gaseous LuOF⁻, doublet, anion of: fluorooxolutetium | ωB97X-D3(BJ) | Hirshfeld charge of the lutetium atom: 0.18 e | Hirshfeld charge of the oxygen atom: -0.74 e | Hirshfeld charge of the fluorine atom: -0.44 e | net Hirshfeld spin population at the Lu site: 0.98 | net Hirshfeld spin population at the O site: 0.01 | net Hirshfeld spin population at the F site: 0.01